According to rev-vdW-DF2//r2SCAN+rVV10, the reaction AlMe2* → AlMe* + Me* (further dissociation; following AlMe3 → AlMe2* + Me*; the grafted Al is bonded to two O of the surface) on bare TiO₂(101) (anatase) (1.16 nm² supercell) (remark: not checked against measurements) has a reaction energy of 0.64 eV and an E_rxn to the product, at the best site located of 0.29 eV.
At the r2SCAN meta-GGA level, an O atom (bonded to 2 Ga and 1 Zn at 1.86 to 1.96 Å) in In-Ga-Zn oxide (amorphous, 1:3:6 metal atomic ratio) (defect-free, melt-quenched sample 8) (remark: such values missed their lab check; a learned potential made the glass) shows an oxygen-17 quadrupolar coupling C_Q of 5.35 MHz and an asymmetry η_Q of the quadrupole coupling tensor of 0.41.
At the r2SCAN ΔSCF on r2SCAN+rVV10 geometries level, an O atom (bonded to C and Si, and to Al of the surface) of intact adsorbed SiPh(OMe)3 on amorphous Al₂O₃ with 7.2 OH groups/nm² (adsorption density 0.45 nm⁻²) (remark: its lab check passed, but had no case like this; one small patch, and a learned potential made the glass; the surface is metastable, as it has a lower form) shows an O 1s BE (vs. E_vac of the adsorbate-free surface, one-point calibration to experiment) of 538.75 eV, a XPS chemical shift of O 1s from the substrate component of 2.72 eV, an initial-state contribution to the O 1s core-level shift relative to the substrate peak of 2.40 eV and a core-hole screening contribution to the O 1s BE shift relative to the substrate signal of 0.32 eV.
At the TASK level, an Al vacancy near the interface of SiO₂ on the polar faces of Al₀.₂₅Ga₀.₇₅N (distance into Al₀.₂₅Ga₀.₇₅N from interface 1 of 5.9 Å, interface 1 being the metal-polar (0001) face of Al₀.₂₅Ga₀.₇₅N against SiO₂, neighbours 4 N) (remark: one site in one model; the defect moves or rebonds away from this site; not converged with the cell's size; an unsure charge correction; a broken-symmetry spin state; the same calculation in HSE06 missed its lab check) shows an E(+3/0) − E_V, with E_V of Al₀.₂₅Ga₀.₇₅N of 0.24 eV.
At the r2SCAN meta-GGA level, a Zn atom (bonded to 3 O; to 4 O without the defect; 2.19 Å from the defect) at an O vacancy holding one H (charge -1; as H on metal; the missing O was bonded to 5 Zn; nearest metals Zn at 1.8 Å, Zn at 1.9 Å, Zn at 2.1 Å, Zn at 2.2 Å and Zn at 2.3 Å) in amorphous In-Zn-O with In:Zn = 1:2 (remark: not checked against measurements; a learned potential made the glass; it may ionize in a larger cell; metals trap two of the electrons, and in HSE06 such forms are almost never as stable as charge +1; without the cell's charged background, about 0.2 eV higher per unit of positive charge; with the core hole its sign may differ) shows an initial-state chemical shift of the Zn 1s binding energy from its mean in the defect-free film of 0.70 eV and an initial-state chemical shift of the Zn 1s XPS binding energy from the same atom's defect-free value of 0.46 eV.
According to rev-vdW-DF2//r2SCAN+rVV10, the reaction HF(g) → F(surface) + 1/2 H2(g) on F-covered Ir(100) at a coverage of 20.4 F atoms/nm², starting from the clean surface (1.18 nm² supercell) (remark: r2SCAN+rVV10 missed its lab check; a rebuilt layer, which a real surface needn't reach) has a coverage-averaged reaction energy, 0 → this coverage of 0.51 eV.
According to HSE06 hybrid DFT, the C vacancy paired with a Sc dopant on a Si site in 4H-silicon carbide (hk configuration, C(h) and Si(k) sites, total magnetic moment 0 μ_B for q = -1 and 1 μ_B for q = -2) (remark: the spin is unsure; a lower electronic state was found; such energies were too low in their lab check) has an E_abs for electron photoemission to the conduction band from q = -2 (vertical) of 0.93 eV and a vertical luminescence energy for valence-band hole capture, initial defect charge -2 of 2.22 eV.
At the PBEsol on HSE06 geometries level, a Hf dopant on a Zr site paired with a Cl dopant on an O site in baddeleyite (zirconium oxide) (charge 0, spin 1/2, on the O site with 3 Zr at a mean 2.09 Å, about C1 symmetry, nucleus: Zr with 7 O at 2.03 to 2.32 Å, 4.02 Å from the atom with the most spin) (remark: hardly checked against measurements for such a metal; the orbital term is left out, and may be large; the isotropic part lacks core polarization) shows a Zr-91 spin-dipolar hyperfine constant A_dip (A∥ = A_iso + 2A_dip) of 1.32 MHz.
According to r2SCAN ΔSCF, an O atom (of a hydroxyl; neighbours Ga at 1.89 Å (which has 4 O), Ga at 1.90 Å (4 O); H at 1.018 Å; 1.02 Å from the defect) at interstitial H (charge +1; as a hydroxyl; nearest metals Ga at 2.3 Å, Ga at 2.5 Å, Ga at 2.6 Å, Ga at 3.0 Å and Ga at 3.2 Å) in amorphous In-Ga oxide (In:Ga = 1:5) (remark: a learned potential made the glass; without the cell's charged background, about 0.2 eV higher per unit of positive charge) has an oxygen 1s core-level binding energy minus its mean value in the film without defects of 1.36 eV.
At the RPBE on r2SCAN geometries level, a substitutional Pd impurity in hexagonal rhenium (space group P6₃/mmc, hexagonal) (remark: not checked against measurements) shows an E_sol(Pd) vs. bulk Pd of 0.14 eV.
According to HSE06 ΔSCF on r2SCAN+rVV10 geometries, a C atom (bonded to N and 2 C; one of 2 alike) of intact adsorbed benzotriazole on amorphous HfO2 with 6.7 OH per nm² (coverage 0.84 per nm²) (remark: not checked against measurements; one small patch, and a learned potential made the glass) has a core-level C 1s binding-energy shift (relative to C bonded to N and 2 C in gaseous benzotriazole, a mean over 2 such atoms) of -0.83 eV.
According to RPBE//rev-vdW-DF2, the bond-breaking step CH₃CH₂OH* → CH₃CH₂O* + H* on chlorine-precovered ruthenium (0001), 5.9 Cl nm⁻² (supercell area of 1.02 nm²) (remark: any barrier to entering the layer is left out) has a TS energy vs. gas-phase reactant of 0.90 eV.
According to DFT-LDA, Y-P co-doped m-HfO₂ (P21/c), 6.25 cat% Y and 6.25 cat% P (fully relaxed, single Hf₂₈Y₂P₂O₆₄ SQS) (remark: not checked against measurements) has a ΔE vs. Pca2_1 of -51.4 meV per formula unit.
According to HSE06 on r2SCAN+rVV10 geometries, terbium-doped ZrO₂, monoclinic P21/c polymorph, 18.8% cation-site substitution, 4.69% of O sites vacant as compensation (fully relaxed, single Zr₂₆Tb₆O₆₁ SQS) (remark: not checked against measurements; the polar phase is strongly distorted; a more distorted form of the stress-free polar phase is lower) has a ΔE vs. Pca2_1 of -34.8 meV per formula unit.
According to r2SCAN+rVV10 with HSE06 band edges, Ni on Al's site in Al4Sb3As (space group P-43m) (an ordered alloy) (remark: this method missed its lab check on levels) has an E_ZPL (electron capture, initial charge 0) of 1.06 eV, a relaxation energy for electron capture in charge state 0 of 0.10 eV and a PL FWHM (300 K, electron capture, initial charge 0) of 0.17 eV.
At the DD-RSH-CAM level, a Re dopant on an Al site in CuAu-ordered Ga₀.₅Al₀.₅As (space group P4̄m2, tetragonal) (alloy with ordered site occupancies) shows an E_ZPL (electron capture, initial charge +1) of 1.44 eV, a relaxation energy for electron capture in charge state +1 of 0.08 eV, a luminescence band maximum for radiative capture of an electron by the defect with charge +1 of 1.36 eV and a PL FWHM (300 K, electron capture, initial charge +1) of 0.15 eV.
At the PBEsol ΔSCF on r2SCAN+rVV10 geometries level, a surface O atom (bonded to H and Si, and to Hf of the adsorbate; level with the adsorbate-free surface's top heavy atom) beside the adsorbed product of the step O-Hf(NEt2)3* + H → O-Hf(NEt2)2* + HNEt2 (earlier: Hf(NEt2)4 binds at O-H and loses NEt2 as HNEt2) on OH-terminated α-cristobalite SiO₂(101) bearing 4.9 single Si–OH groups per square nanometer (adsorption density 0.61 nm⁻²) (remark: its lab check passed, but had no case like this; the product may have lower forms) shows an O 1s BE (vs. E_vac of the adsorbate-free surface, one-point calibration to experiment) of 538.73 eV and a XPS chemical shift of O 1s from the substrate component of 0.79 eV.
According to HSE06-D3(BJ)//r2SCAN+rVV10, the reaction SiMe3(NHSiMe3) → SiMe3* + NHSiMe3* (dissociative adsorption) on unpassivated Si(100) with a p(2×2) buckled-dimer reconstruction (cell area 1.18 nm²) (remark: r2SCAN+rVV10 missed its lab check on barriers) has a transition-state energy above the adsorbed reactants of 0.36 eV, an E(TS) − E(separated reactants) of -0.99 eV, an E_a (reverse) of 1.86 eV and an effective activation barrier E_eff (maximum height of any state above any preceding state) of 0.36 eV.
At the r2SCAN ΔSCF on HSE06 geometries level, a Si atom (bonded to 1 F at 1.60 Å, 1 O at 1.63 Å and 2 Si at 2.33 Å; bonded to the added F; 0.6 Å into the Si from the Si/SiO2 interface at the channel's upper face) at a Si dangling bond (backed by two Si and one O) with added F (charge 0; 0.1 Å into the amorphous SiO2 from the Si/SiO2 interface at the channel's upper face) in a stack of model 2 of the HfO₂/SiO₂/Si(001) stack (remark: atoms' shifts narrowly missed their lab check; one small model of the interface; the frozen core made Si's shifts 12% too large in test molecules) shows a Si 2p core-level shift relative to the same atom in the defect-free structure of 0.83 eV.
According to LAK on r2SCAN geometries, an O atom (bonded to 2 Ga and 1 Zn; 3.03 Å from the defect) at an O vacancy with one H 2.2 Å away (charge -1; as H on metal; the missing O was bonded to 1 In, 1 Ga and 1 Zn; the metals nearest to the vacant site are In at 1.6 Å, Ga at 1.7 Å, Zn at 2.5 Å, Zn at 2.7 Å and Ga at 3.7 Å) in amorphous InGaZnO4 (remark: such values missed their lab check; a learned potential made the glass; metals trap two of the electrons, and in HSE06 such forms are almost never as stable as charge +1) has an oxygen-17 quadrupolar coupling C_Q of 4.37 MHz.
According to PBEsol on HSE06 geometries, a N dopant on an O site paired with an Al dopant on a Sn site in rutile stannic oxide (charge -1, spin 1/2, about C2v symmetry, nucleus: Al with 5 O at 1.92 to 1.97 Å and 1 N at 2.03 Å, part of the defect, 2.03 Å from the atom with the most spin) has an aluminum-27 nuclear quadrupole coupling eQV_zz/h of 3.99 MHz and an integrated spin magnetization in the atom's Voronoi volume of -0.005 electrons.
At the harmonic transition-state theory on r2SCAN+rVV10//rev-vdW-DF2 level, I elimination from adsorbed cyclo[CH(SiI₂)CHCHCHCH] to cyclo[CH(SiI)CHCHCHCH]* and I* on the ZrSi₂(021) surface terminated by Si (axes c < a < b) (remark: the same calculation in rev-vdW-DF2 missed its lab check on barriers; the saddle is mainly another motion than the bond's breaking) shows a log10 k_f(200 °C) in s⁻¹ of 11.7, a log10 k_f(300 °C) in s⁻¹ of 11.9, a log10 k_f(400 °C) in s⁻¹ of 12.0 and a common logarithm of the rate constant of the back reaction in s⁻¹ per site, at 300 °C and unit coverages of 1.7.
At the PBEsol + Kubo-Greenwood level, amorphous solid Ta₇₂Si₁₈N₁₀ (rapidly cooled from the melt, vibrations excluded) (remark: the same calculation in r2SCAN missed its lab check on glasses; quenched so fast that a real film may be bonded otherwise; a learned potential made the glass) shows a zero-temperature resistivity of 176 μΩ-cm.
According to r2SCAN with HSE06 band edges, Sr on Zn's site in MgZn3Se4 (space group P-43m) (an ordered alloy) has a single stable charge state of the dopant of 0.00 e.
At the LC-ωPBE-D3(BJ)/SMD//B3LYP-D4 level, the aqueous oxidation of the Si-H bond of SiH-H on an edge of a ten-atom cage cut from silicon and capped with H, as on a (100) face (a cluster model of silicon) by H2O2 with F⁻ (3 additional explicit water molecules, 1 M preassociated etchant, stepwise oxidation) (remark: this method missed its lab check) shows an overall free-energy barrier ΔG‡ (25 °C, largest climb from the reactants or any earlier minimum) of 150.2 kJ/mol and a log10 of the Eyring rate constant per bond (s⁻¹) at 25 °C and 1 M preassociated etchant of -13.5.
According to RPBE//rev-vdW-DF2, splitting of Mo(PF₃)₆* into Mo(PF₃)₅* and PF₃* on the (110) face of molybdenum with preadsorbed oxygen at 6.8 × 10¹⁴ cm⁻² (supercell area of 1.75 nm²) has a TS energy vs. gas-phase reactant of 1.92 eV.
According to optB86b-vdW on r2SCAN geometries, Ni migration by the interstitial mechanism in VN (space group P-6m2) (remark: not checked against measurements) has a migration barrier E_m (∥ [001]) of 2.96 eV, a barrier to long-range 3D migration of 2.96 eV and a solution energy at the highest saddle point, relative to bulk Ni of 10.27 eV.
According to r2SCAN meta-GGA, an O atom (bonded to 2 Ga and 1 Zn; 3.08 Å from the defect) at an O vacancy holding one H (charge -1; as H on metal; the missing O was bonded to 1 In, 2 Ga and 1 Zn; nearest metals Ga at 1.6 Å, Ga at 1.8 Å, Zn at 2.5 Å, In at 2.8 Å and Ga at 3.3 Å) in In-Ga-Zn oxide (amorphous, 2:3:1 metal atomic ratio) (remark: not checked against measurements; a learned potential made the glass; metals trap two of the electrons, and in HSE06 such forms are almost never as stable as charge +1; without the cell's charged background, about 0.2 eV higher per unit of positive charge; with the core hole its sign may differ) has an initial-state chemical shift of the O 1s binding energy from its mean in the defect-free film of -0.42 eV and an initial-state chemical shift of the O 1s XPS binding energy from the same atom's defect-free value of -0.64 eV.
At the optB86b-vdW on r2SCAN geometries level, vacancy-assisted Ca migration in trigonal tantalum hemicarbide (space group P3̄m1, trigonal) (Ta-site substitutional–vacancy pair, vacancy also on the Ta site) (remark: not checked against measurements; activation energies built on it missed their lab check) shows a barrier to migration parallel to the (001) plane of 4.13 eV, an E_m (3D), upper bound of 6.62 eV and a highest saddle-point energy for solute jumps, relative to the most stable solute–vacancy pair of 2.94 eV.
According to r2SCAN+rVV10, a single gold atom on the (110) face of niobium (remark: this method missed its lab check on metal adatoms) has an adsorption energy relative to the free atom (negative = bound) of -4.452 eV.
At the r2SCAN meta-GGA level, an O atom (bonded to 2 Ga and 1 Zn at 1.84 to 1.93 Å) in amorphous Ga-Zn-O with Ga:Zn = 2:1 (defect-free, melt-quenched sample 8) (remark: such values missed their lab check; a learned potential made the glass) shows an oxygen-17 quadrupolar coupling C_Q of 5.28 MHz and an asymmetry η_Q of the quadrupole coupling tensor of 0.73.
According to r2SCAN-D4//ωB97X-D3(BJ), the gas-phase dissociative ionization e⁻ + BMe2(hfac) → BMe2 + hfac⁺ (rearranged) + 2 e⁻ (hfac: hexafluoroacetylacetonato) (remark: not checked against measurements) has a thermochemical reaction threshold ΔE(0 K) of 15.48 eV.